Calculated properties

Q: What does r²SCAN give for an O atom (bonded to 1 In, 1 Ga and 2 Zn; 3.29 Å from the defect) at an O vacancy holding one H (charge +1; as H on metal; the missing O was bonded to 1 In, 2 Ga and 1 Zn; nearest metals Ga at 1.9 Å, Ga at 2.2 Å, In at 2.3 Å, Zn at 2.5 Å and Ga at 3.0 Å) in low-density a-InGaZnO4 (ρ = 4.75 g/cm³) (remark: such values missed their lab check; a learned potential made the glass)?
A: The ¹⁷O QCC (C_Q) is 2.49 MHz and the asymmetry parameter of the nuclear quadrupole interaction is 0.62.